Calculated properties

MgHgSi (F-43m, No. 216)
functional: r2SCAN
formation enthalpy: 0.06 eV per atom

Ba3C4N2 (P21/c, No. 14), temperature: 900, bands: hse06, carriers: electrons, doping: 19
functional: perturbation theory (r²SCAN)
electronic relative permittivity εel provided to AMSET: 4.8

KNa2Pb3Mg3In3Se12(131) slab (P2/m, No. 10)
functional: r2SCAN
surface energy γ: 0.30 J/m^2

MgGa3 (Pm-3m, No. 221)
functional: r2SCAN
crystal density: 5.46 g/cc
E_compound − E_competing phases: 79 meV/atom
crystal binding energy relative to isolated atoms: 2.60 eV per atom
total density of states (TDOS) at EF: 0.30 per eV per atom

Li2VO3 (C2/c)
functional: r²SCAN+U
theoretical energy band gap: 1.44 eV

α-zinc metaphosphate
functional: HSE06
theoretical energy band gap: 7.03 eV

GaSe (gallium monoselenide) (Pnnm, No. 58), (010) face
functional: r²SCAN+rVV10
surface energy γ: 0.47 J/m^2

Ag3Hg2In (P2/c)
functional: PBEsol
formation enthalpy: -0.02 eV per atom